Computed values

We ran ωB97X-D3(BJ) on the gas-phase reaction MoCp2 + Si(OH)2(OSiH3)2 → MoH(OSi(OH)(OSiH3)2)Cp2 (second reactant: a molecular model of a geminal silanol; surface modeled: silica) and found that its Hirshfeld charge on the Mo in the product is 0.51 e.
We ran DFT-PBEsol on the band of the antisymmetric C-H stretch of CH3 bonded to N (2 modes per cell) at the reacting site before the step NMe2* → MeN=CH2* + H* (earlier: NMe2 is adsorbed alone) on Mo(110) with no preadsorbed species (1.1 nm² per periodic cell) and found that its mean length of the stretching bonds is 1.109 Å.
We ran DFT-PBEsol on perovskite SrZrO3 with 1 Sc for Zr and 1 F for O in 8 formula units (lowest arrangement found, stress-free, space group P1, pseudocubic axes a ≤ b ≤ c, single domain at 0 K and fixed strain) (remark: not checked against measurements; the cell is polar, so this may be a frozen ferroelectric's response) and found that its permittivity between fields of ±1 MV/cm (along b) is 35.6, its polarization induced by 1 MV/cm (along b, in the stiffer sense) is 3.05 μC/cm², its energy density stored at 1 MV/cm (along b, in the stiffer sense) is 1.52 J/cm³, its polarization induced by 1 MV/cm (along b, in the softer sense) is 3.08 μC/cm² and its energy density stored at 1 MV/cm (along b, in the softer sense) is 1.54 J/cm³.
When the gas-phase dissociative electron attachment e⁻ + Hf(MeCp)Me → Hf(MeCp)⁻ + CH3 is calculated with CCSD(T)//ωB97X-D3(BJ) (remark: not checked against measurements; a ground state's spin is unsure; spin-contaminated), the thermochemical threshold energy at 0 K is 2.56 eV.